Computed values

[r2SCAN with spin–orbit coupling] SrPt3O6 (Cmmm, #65): r2SCAN E_g w/ SOC = 0.11 eV
[r2SCAN with spin–orbit coupling] Zn2PaNpO8 (C2/m): r2SCAN E_g w/ SOC = 0.79 eV
[r2SCAN with spin–orbit coupling] CaP4 (P2_1/c, #14): r2SCAN E_g w/ SOC = 0.58 eV
[r2SCAN with spin–orbit coupling] RhTeAt (C2/m, #12): r2SCAN E_g w/ SOC = 0.00 eV
[r2SCAN with spin–orbit coupling] NaLaCl4 (C2/c): r2SCAN E_g w/ SOC = 4.49 eV
[r2SCAN with spin–orbit coupling] K7SrLu2B15O30 (R32, #155): r2SCAN E_g w/ SOC = 4.76 eV
[r2SCAN with spin–orbit coupling] ferroelectric PbBi2Nb2O9: r2SCAN E_g w/ SOC = 2.62 eV; vs experimental value: band gap 2.88 eV (Aurivillius, undoped, single-phase)
[r2SCAN with spin–orbit coupling] Sr5In2P6 (Pbam, #55): r2SCAN E_g w/ SOC = 0.61 eV
[r2SCAN with spin–orbit coupling] LiInTeS (Cc): r2SCAN E_g w/ SOC = 1.91 eV
[r2SCAN with spin–orbit coupling] Ba4PtTi2O10 (Cmce, #64): r2SCAN E_g w/ SOC = 2.32 eV
[r2SCAN with spin–orbit coupling] GeSb (C2/m, #12): r2SCAN E_g w/ SOC = 0.23 eV
[r2SCAN with spin–orbit coupling] CaReO4I (C2/m): r2SCAN E_g w/ SOC = 1.87 eV